Computed values

ZrNbMo2Cr4C4 (I4mm) | GGA-PBEsol | average volume per atom: 11.3 Å^3/atom
BaMoFeP2 (I-4m2), (100) surface plane, 5.8 Å film | GGA-PBEsol | mean nearest-neighbour (NN) spacing: 2.488 Å | distance between the top and bottom atomic planes of the slab: 4.031 Å | minimum interatomic distance: 2.244 Å
Cd2GeAs4 (Pnma), Hg at the Cd position, 1 in 8 | GGA-PBEsol | energy of substitution: 0.35 eV
Fe2Pd3Au (P4/mmm), (110) surface plane, 7.7 Å film | HSE (remark: doubtful: it includes the strain energy of another functional's geometry) | surface formation energy: 1.38 J m-2
Ta2Sn3Se10 (P-1), neutral Ta vacancy, 30-atom cell | vdW-DF-cx | density of electronic states g(E) within roughly 0.4 eV on either side of the Fermi level: 0.298 states/eV per atom
ZrNbO4 (I41md), (110) surface plane, 7.2 Å film | DFT-LDA | work function: 4.38 eV
Mg5Ga2 (C2/c), (001) surface, 11.3 Å film | HSE (remark: doubtful: it includes the strain energy of another functional's geometry) | surface formation energy: 0.80 J m-2
TaRuCu4 (F-43m) | HSE03 | calculated electronic band gap: 0.00 eV
Ge3Si (Pmc21), (010) surface plane, 20.6 Å film, hydrogen-capped | HSE12 | conduction band minimum below the vacuum level: 3.33 eV
Mg2PtGaO6 (R3), neutral vacant Pt site, 40-atom cell, from the pure elements | MACE-MPA-0 (machine-learned potential) | formation energy E_f: 5.92 eV
Sr4PSbICl (P2/m) | PET-MAD-S 1.6 (machine-learned potential) | isotropic shear modulus μ (Hill approximation): 16.13 GPa | Hill-averaged Young's modulus: 40.51 GPa | highest Γ-point phonon frequency of the simulation cell: 225.2 cm-1 | ν (Hill average): 0.256 | longitudinal wave velocity of the polycrystalline aggregate: 3.550 km s⁻¹ | transverse sound velocity vt of the polycrystalline aggregate: 2.034 km s⁻¹
Sn2GeSi (Ama2), neutral vacant Ge site, 32-atom cell, from the pure elements | optPBE-vdW (remark: doubtful: it includes the strain energy of another functional's geometry) | formation energy E_f: -0.58 eV
Ag2CdGeTe4 (I-4), neutral Ge on the Cd site, 32-atom cell | HSE (remark: doubtful) | calculated largest Eg near the Fermi energy: 0.533 eV
Ga4Se3S (Pmc21), two-dimensional crystal, 2 layers | r2SCAN+D3(BJ) | calculated electronic band gap: 2.07 eV
lithium zinc germanate (Pmn21), (110) surface plane, 8.2 Å film | rigid-ion Morse (force field) | surface formation energy: 0.92 J m-2
thortveitite-type yttrium disilicate, W at the Si position, 1 in 6 | MS1 (remark: doubtful: it includes the strain energy of another functional's geometry) | energy of substitution: 5.82 eV
sodium aurate (Cmcm), (100) surface plane, 5.4 Å film | HSE | conduction band minimum below the vacuum level: 3.23 eV
La12AgAl3 (P4/mmm), neutral vacant La site (site 4 of 5), 32-atom cell | r²SCAN (remark: doubtful: the cell's symmetry or starting geometry may have kept it from a lower structure) | mean outward displacement of first-shell atoms from the defect site: -0.092 Å | maximum host-atom displacement: 0.651 Å
D019 trinickel aluminide, (10-10) surface plane, 8.7 Å film | GGA-PBEsol | mean nearest-neighbour (NN) spacing: 2.423 Å | distance between the top and bottom atomic planes of the slab: 7.106 Å | minimum interatomic distance: 2.379 Å
La2TiIr3Si4 (C222), As at the Si position (site 2 of 3), 1 in 12 | HSE | density of electronic states g(E) within roughly 0.4 eV on either side of the Fermi level: 0.487 states/eV per atom
Sr2PdAg (Fm-3m), (110) surface plane, 5.3 Å film | HISS (remark: doubtful) | work function: 2.33 eV
YAu4 (C2/m), Cd at the Au position, 1 in 24 | OFR2 (remark: doubtful: it includes the strain energy of another functional's geometry) | energy of substitution: 0.18 eV
Cu2CdSiS4 (Pmn21), Bi substituting for S (site 1 of 3), 1 in 16 | r²SCAN | a-axis length: 7.636 Å | lattice constant b: 6.572 Å | lattice parameter c: 6.294 Å | doped-site bond distance d_avg, averaged over the 4 nearest neighbours: 2.665 Å | change in average atomic volume: 3.289 %
Zn6S5Te (C2) | DFT-LDA | hole effective mass (harmonic mean over directions): 0.306 m_e
HfPd4Zn5 (P4/mmm), (101) surface, 12.1 Å film | HSE12 | calculated electronic band gap: 0.00 eV
CoPTe (Pmn21) | PET-OMat-S (machine-learned potential) | minimum optical phonon frequency ω_min at the Γ point (imaginary modes negative): 119.1 cm-1
CdZnS2 (P-4m2) | MS-B86bl | calculated largest Eg near the Fermi energy: 1.839 eV | calculated ε(lowest unoccupied) − ε(highest occupied): 1.839 eV
Pb3SnSe3Te (P4mm), (110) surface plane, 6.3 Å film | PET-OMat-S (machine-learned potential) | surface formation energy: 0.09 J m-2
PtPd12In3 (P4/mmm), Cd substituting for In (site 1 of 2), 1 in 6 | r²SCAN | energy of substitution: 0.79 eV
magnesium germanium phosphide (I-42d), vanadium at the Mg position, 1 in 8 | GGA-PBEsol | energy of substitution: 1.57 eV
NaCrF6 (Fm-3m), Sr at the Na position, 1 in 4 | r²SCAN | highest spin moment of any atom: 1.228 Bohr magnetons
Zn4S3Te (P-4m2), Hg substituting for Zn (next to 4 S), 1 in 16 | HSE | calculated largest Eg near the Fermi energy: 1.923 eV | calculated ε(lowest unoccupied) − ε(highest occupied): 1.923 eV